Computed values

1. AgAuBInS4 (I-4, no. 82): PBEsol hole effective mass m_h* harmonically averaged over directions 0.669 m₀, Γ-point frequency of the computational cell's topmost phonon branch 602.0 cm^-1
2. Li3Se4Ta (P-43m, no. 215): PBEsol hole effective mass m_h* harmonically averaged over directions 1.569 m₀, Hill-averaged shear modulus G_H 5.27 GPa, Hill-averaged Young's modulus 13.44 GPa, elastic stiffness c11 27.09 GPa, elastic stiffness c12 1.39 GPa
3. Lu5O12TlW (P1, no. 1): PBEsol (remark: doubtful) hole effective mass m_h* harmonically averaged over directions 1.523 m₀
4. Ag2In2Se3Te (C2, no. 5): r²SCAN hole effective mass m_h* harmonically averaged over directions 0.157 m₀, Γ-point frequency of the computational cell's topmost phonon branch 202.7 cm^-1, alloy formation enthalpy from the I-42d parent compounds AgInTe2 and AgInSe2 6.780 meV per atom
5. BiRh4Sb3Zr4 (P-43m, no. 215): optB88-vdW hole effective mass m_h* harmonically averaged over directions 0.412 m₀, alloy formation enthalpy from the F-43m parent compounds ZrRhSb and ZrRhBi 1.854 meV per atom
6. Ba4Tl3InAs4 (Cm): PBEsol hole effective mass m_h* harmonically averaged over directions 0.479 m₀, Hill-averaged shear modulus G_H 20.26 GPa, Hill-averaged Young's modulus 51.25 GPa, polycrystalline Poisson's ratio ν (Hill average) 0.265, polycrystalline longitudinal sound velocity 3.077 km s⁻¹
7. GaInN3Sc (P3m1, no. 156): TM hole effective mass m_h* harmonically averaged over directions 0.666 m₀
8. Na2Sb2Th (P-3m1, no. 164): r²SCAN (remark: doubtful) hole effective mass m_h* harmonically averaged over directions 0.414 m₀
9. Ag2O6SnTe (R3, no. 146): r²SCAN (remark: doubtful) hole effective mass m_h* harmonically averaged over directions 2.102 m₀
10. As4O2SSe3 (P1, no. 1): rMGGAC hole effective mass m_h* harmonically averaged over directions 0.341 m₀
11. F6HfMg (Fm-3m, no. 225): PBEsol (remark: doubtful) hole effective mass m_h* harmonically averaged over directions 3.347 m₀
12. NaS2Sc (R3m, no. 160): PBEsol hole effective mass m_h* harmonically averaged over directions 0.490 m₀, Hill-averaged shear modulus G_H 29.26 GPa, Hill-averaged Young's modulus 74.59 GPa, elastic stiffness c11 116.5 GPa, elastic stiffness c12 34.28 GPa